DFT results

Calculations on a (110) film of TmTl (about 11 Å thick, with Zn for the outermost Tl) with PBEsol yield a net magnetic moment μ of 0.60 μB per atom.
With r2SCAN, we obtain for a (110)-oriented surface of orthorhombic vanadium dioxide (Cmcm) (4.7 Å thick film) a net magnetic moment μ of 0.33 μB per atom.
Calculations on the (11-20) surface of RuCoPbO6 (P312) (5.0 Å film) with r2SCAN yield a net magnetic moment μ of 0.33 μB per atom.
Calculations on a (110)-oriented surface of tetragonal FeNi5 (P4/mmm) (10.4 Å thick film) with HSEsol (remark: doubtful: the cells may be in different spin or electronic states, so their differences needn't come from the stated change) yield a net magnetic moment μ of 1.21 μB per atom.
Calculations on monoclinic Pd5Ni (C2/m) with PBEsol yield a net magnetic moment μ of 0.43 μB per atom.
Calculations on the (010) surface of CoCu3 (C2/m) (3.7 Å film) with HSE06 yield a net magnetic moment μ of 0.52 μB per atom.
With HSE06, we obtain for rhombohedral Sr2Bi2NiTe2O12 (R-3) a net magnetic moment μ of 0.11 μB per atom.
Calculations on tetragonal Cr2CoB2 (P4/mbm) with r²SCAN+rVV10 yield a net magnetic moment μ of 0.92 μB per atom.
With r2SCAN, we obtain for IrPdCo2Si2 (P4mm) a net magnetic moment μ of 0.38 μB per atom.
With r2SCAN, we obtain for a (11-20)-oriented surface of trigonal Ir2CoAl (P3m1) (5.4 Å thick film) a net magnetic moment μ of 0.56 μB per atom.
Calculations on a (001)-oriented surface of orthorhombic Ni4ZnO5 (Immm) (21.9 Å thick film) with HSE06 (remark: not the ground state) yield a net magnetic moment μ of 0.80 μB per atom.
Calculations on a (100)-oriented surface of monoclinic RbMgMnCl6 (C2) (6.5 Å thick film) with PBEsol yield a net magnetic moment μ of 0.44 μB per atom.